Q: What does LDA give for Be4S3O (space group P-43m, cubic) (remark: doubtful: it includes the strain energy of another functional's geometry)?
A: The formation energy referenced to the F-43m phases of BeS and BeO is 175.5 meV/atom.